Simulation summary

Calculations on Hf3ZrN (space group Pm-3m) with DFT (r2SCAN) yield an atomic volume of 18.2 Å³ per atom. With DFT (PBEsol), we obtain for ZrHf₂CN₂ (space group Fmmm) an electronic density of states near the Fermi level (within about 0.4 eV) of 0.231 states/eV per atom. With DFT (r2SCAN), we obtain for the Ta-Pd compound Ta₄Pd (space group Fmmm) a lattice parameter a of 3.414 angstrom, a lattice parameter b of 4.546 angstrom, a lattice constant c of 22.32 angstrom, a crystallographic density Dx of 15.91 g/cm^3 and an average nearest-neighbor distance ⟨dNN⟩ of 2.779 angstrom. With hybrid DFT (HSE06), we obtain for the strontium copper germanide SrCuGe (space group P6̄m2) (remark: doubtful: it includes the strain energy of another functional's geometry) a ΔHf of -0.40 eV atom⁻¹. Calculations on In₄N₃As (space group P3m1) (-3.6% strain along [0001], no Poisson relaxation) with SOGGA yield a minimum optical phonon frequency ω_min at the Γ point (imaginary modes negative) of 21.93 1/cm. Measurements on GaInP2 (R3m) find a band gap of 1.8 eV (spontaneously ordered sample, approximate value). Calculations on CuPt-ordered GaInP₂ (space group R3m) with hybrid DFT (HSE06) yield a calculated band gap of 1.52 eV. Calculations on NbHf2SiC4 (space group P3m1) with hybrid DFT (HSE06) yield a calculated band gap of 0.00 eV. Calculations on the Zr-Mn-Fe-Rh compound Zr₆Mn₂FeRh₃ (space group Cmmm) with DFT (r2SCAN) yield an atomic volume of 16.8 Å³ per atom.